Computed values

Crystal	Symmetry	Functional	Result
CaGa₂O₄	Fd3̄m	hybrid DFT (HSE06)	calculated electronic band gap 4.55 eV
CaYAlTiO6	Pc	DFT (r2SCAN)	formation energy per atom -3.53 eV atom⁻¹
Sc₃AlO₆	R3	DFT (r2SCAN)	electron self-trapping energy 0.53 eV; separation between the self-trapped electron level and the bottom of the conduction band 1.47 eV; depth of the self-trapped electron level on Sc 1.47 eV
Pb₂(PO₄)I	P2₁/c	DFT (r2SCAN)	density 6.52 g/cc; energy above the convex hull of competing phases -16 meV atom⁻¹; cohesive energy of the solid 4.55 eV atom⁻¹